Computed values

Calculations on an O atom (bonded to 2 In; to 3 In without the defect; 2.92 Å from the defect) at an O vacancy (charge 0; the missing O was bonded to 1 In, 1 Ga and 1 Zn; nearest metals Ga at 1.5 Å, Zn at 1.8 Å, In at 1.8 Å, In at 3.4 Å and Zn at 3.4 Å) in melt-quenched amorphous InGaZnO4 (quench rate 3 K/ps) with LAK on r²SCAN geometries (remark: such values missed their lab check; a learned potential made the glass) yield a quadrupole coupling C_Q of ¹⁷O of 3.49 MHz.
Calculations on gaseous MoCl4 (10 Pa in 100 Pa of N2) with unimolecular rate theory on PBE0-D3(BJ) (remark: the same calculation in ωB97M-V missed its lab check on main-group rates) yield a log10 of an upper bound on the total one-step unimolecular decomposition rate in s⁻¹ (100 °C) of -29.8, a log10 of an upper bound on the total one-step unimolecular decomposition rate in s⁻¹ (200 °C) of -20.2, a log10 of an upper bound on the total one-step unimolecular decomposition rate in s⁻¹ (300 °C) of -14.2, a log10 of an upper bound on the total one-step unimolecular decomposition rate in s⁻¹ (400 °C) of -10.1 and a temperature at which an upper bound on the total one-step unimolecular decomposition rate reaches 0.01 s⁻¹ of 790 °C.
Calculations on an O atom (neighbours Ga at 1.86 Å (which has 4 O), In at 2.09 Å (6 O), In at 2.15 Å (6 O); 3.41 Å from the defect) at an O vacancy (charge +2; the missing O was bonded to 3 In and 1 Ga; nearest metals In at 2.4 Å, In at 2.4 Å, In at 2.7 Å, Ga at 3.0 Å and Ga at 3.5 Å) in amorphous InGaO_x (In/Ga = 3/1) (spectral broadening 1 eV, measured ZnO peak used as the energy calibration standard) with r²SCAN with a full core hole (remark: such values missed their lab check; a learned potential made the glass; includes a lasting rearrangement of the glass) yield an onset of the O K-edge absorption (where the cross-section reaches 0.25 Mb) of 531.91 eV, a centroid of the O K-edge absorption (over 528 to 548 eV) of 538.35 eV, a peak energy of the O K-edge absorption (1st of 2 peaks) of 534.3 eV and a peak energy of the O K-edge absorption (2nd of 2 peaks) of 537.7 eV.
Calculations on Ru(cymene)(tmm) adsorbed on Ru(0001) (cymene: p-cymene, tmm: trimethylenemethane) with r²SCAN+rVV10//rev-vdW-DF2 (remark: the same calculation in rev-vdW-DF2 missed its lab check on binding energies) yield a harmonic free energy of adsorption at 10 Pa (200 °C) of -0.93 eV, a harmonic free energy of adsorption at 10 Pa (300 °C) of -0.64 eV and a harmonic free energy of adsorption at 10 Pa (400 °C) of -0.35 eV.
With r²SCAN+rVV10, we obtain for a free-standing (110) film of 7 cation layers cut from zinc blende (F-43m) AlN (Miller indices referred to a 4.4 × 4.4 × 4.4 Å cell, clean surface) (remark: not checked against measurements) a mean bond length in cation layer 1 (counted from the surface, mean of both faces) of 1.801 Å, a mean bond length in cation layer 2 (counted from the surface, mean of both faces) of 1.885 Å, a mean bond length in cation layer 3 (counted from the surface, mean of both faces) of 1.894 Å and a mean bond length in cation layer 4 (counted from the surface, mean of both faces) of 1.889 Å.
Calculations on the aqueous conversion of [Ti(C6H5O7)(OH)(H2O)2] (distorted octahedral, singlet, ligand bound by 1 alcohol O and 2 carboxyl O, protonated at carboxyl O) to [Ti(C6H6O7)(OH)2(H2O)] (octahedral, singlet, ligand bound by 1 alcohol O and 2 carboxyl O, protonated at carboxyl O ×2) (balanced by liquid water; ligand, in any protonation state: citrate) with LC-ωPBE-D3(BJ)/SMD//B3LYP-D4 with no outer waters (remark: not checked against measurements) yield a standard Gibbs energy change at 25 °C of 6.0 kJ/mol.
With r²SCAN+rVV10, we obtain for the reaction Sr(C2H5)* + F* → Sr vacancy + SrF(C2H5)(g) at a top Sr atom (originally bonded to 7 F) on SrF2(111) (1.29 nm² cell) (remark: not checked against measurements) a desorption energy of the etch product of 6.38 eV.
With PBEsol ΔSCF on r²SCAN geometries, we obtain for interstitial O in monoclinic HfO2 in P21/c (charge +2, atom: O with 2 O at 1.47 to 1.51 Å and 2 Hf at 2.27 to 2.60 Å, part of the defect) (remark: such values missed their lab check; less sure, as charge may have moved towards the hole) a core-level O 1s binding-energy shift (relative to the mean over O's sites in the perfect crystal) of 5.17 eV.
With r²SCAN+rVV10, we obtain for GaEt3 adsorbed on α-cristobalite SiO2(101) with 4.9 single silanols per nm² (associative (non-dissociative) adsorption at 0.61 nm⁻²) a net Bader charge on the adsorbate of 0.00 e and a vacuum level shift on adsorption of 0.04 eV.
With B3LYP-D4/C-PCM, we obtain for the third intermediate in the aqueous cleavage of the B-O bond of B(OH)2-OB(OH)2 (a cluster model of B2O3) by water (3 further explicit waters, in pure water, associative path; at this point: adduct) a B-O distance (bond to the leaving group) of 1.651 Å.
Calculations on the gas-phase reaction TaCl3(NMe2)2 → TaCl2(NMe2)2 + Cl with PBE0-D3(BJ) yield a bond dissociation enthalpy at 298 K of 371.6 kJ/mol and a reaction entropy at 298 K and 1 bar of 133 J/(mol K).
Calculations on a C atom (in C7H5CoO2; bonded to H, 2 C and Co; one of 5 alike) of reacted CoCp(CO)2 (inserted into a surface Si-Si bond) on Si(100)-(2×1), with one F on each dimer atom (coverage 0.85 per nm²) with r²SCAN+rVV10 (remark: other products may be lower) yield a bond length C-H of 1.08 Å, a shortest bond length C-C of 1.42 Å, a longest bond length C-C of 1.43 Å, a bond length C-Co of 2.06 Å and a height above the adsorbate-free surface's top heavy atom of 2.0 Å.